Simulation summary

harmonic transition-state theory on r2SCAN+rVV10//rev-vdW-DF2 gives the elementary step *Zn(C2H5)2F + *MoO2F → *MoO2(C2H5)F + *Zn(C2H5)F on the Mo(110) surface (remark: the same calculation in rev-vdW-DF2 missed its lab check on barriers; the barrier may be far too high, as the path may not begin at the reactant's lowest pose; only an estimate, as no saddle converged) a log10 of the backward rate constant in s⁻¹ (300 °C, per site at unit coverages) of 1.9.
harmonic transition-state theory on rev-vdW-DF2 predicts that the reaction NH3* + Br* → NH2* + HBr* on Si-terminated hexagonal MoSi2(10-11) (remark: this method missed its lab check on barriers) has a log10 of the backward rate constant in s⁻¹ (300 °C, per site at unit coverages) of 7.4.
harmonic transition-state theory on r2SCAN+rVV10//rev-vdW-DF2 gives Mo(NH3)Cl* → Mo(NH2)Cl* + H* on the Mo/N-terminated β-Mo2N(001) surface (remark: the same calculation in rev-vdW-DF2 missed its lab check on barriers; the program warned about an electronic state) a log10 of the backward rate constant in s⁻¹ (300 °C, per site at unit coverages) of -2.8.
harmonic transition-state theory on RPBE//rev-vdW-DF2 predicts that the reaction Co(acac)3* → Co(acac)2* + acac* on Co/Si-terminated CoSi(100) (acac: acetylacetonate) (remark: no saddle, and the path may rise further) has a log10 of the backward rate constant in s⁻¹ (300 °C, per site at unit coverages) of -1.0 and a log10 of the reaction probability per collision from the gas (300 °C) of -18.6.